Calculated properties

HSE run on La-on-Si substitutional defect near the amorphous La2O3/amorphous SiO2 heterointerface, at a depth of 2.7 Å in amorphous SiO2 from interface 1, 4-fold coordinated by O (remark: one site in one model; shallow levels aren't counted; includes a wider rearrangement of the stack) finished: stable charge across the gap of amorphous La2O3 = -1 e